| formula | space group | theory | remark | formation energy per atom [eV atom⁻¹] |
|---|---|---|---|---|
| CrCo₃ | No. 221 | PBEsol | - | 0.0 |
| Ba₂SeF₂ | No. 139 | PBEsol | - | -3.2 |
| Ti2MoNi | Fm-3m | LDA | - | -0.3 |
| LaAs2O4I | P4/mmm | r2SCAN | - | -1.7 |
| LiPd2Sn | Fm-3m | r2SCAN | - | -0.6 |
| PtAg₅ | No. 187 | SCAN | - | 0.0 |
| NbV₂Rh₃ | No. 123 | MACE-MPA-0 (machine-learned potential) | - | -0.4 |
| FePt2Cu | P4/mmm | HSE06 | - | -0.4 |
| Hf4AsC2S | P-6m2 | optB88-vdW | - | -1.3 |
| LaPdNiP2 | I-4m2 | HSE06 | - | -1.1 |
| KAlSbH | No. 160 | PBEsol | - | -0.3 |
| TiSnTe | P4/nmm | HSE06 | doubtful: it includes the strain energy of another functional's geometry | -0.5 |
| TiCo₃Zn₂ | No. 123 | optB88-vdW | doubtful: it includes the strain energy of another functional's geometry | -0.2 |
| Ru₂PtNi | No. 65 | AM05 | - | 0.1 |
| Ba2CdBiAs | Cmc21 | r2SCAN+SOC | - | -1.1 |
| CuGePS | No. 160 | WC | - | -0.2 |
| TaRu₂Al₃ | No. 99 | HSE06 | doubtful: it includes the strain energy of another functional's geometry | -0.7 |
| ScCoFeGe2 | I-4m2 | PBEsol | - | -0.5 |
| KCu₂NbS₄ | No. 40 | SevenNet-0 (machine-learned potential) | - | -0.8 |
| Ba₄SrO₅ | No. 87 | r2SCAN+D4 | - | -2.8 |
| Cs2AuCuSe2 | C2/m | r2SCAN | - | -0.9 |
| Zn₂HgSe₂Te | No. 8 | PET-MAD-S 1.6 (machine-learned potential) | - | -0.6 |
| Mg₂AuN | No. 160 | PET-MAD-S 1.6 (machine-learned potential) | - | -0.7 |
| VW2C2N | Amm2 | PET-OMAD-S (machine-learned potential) | - | -0.5 |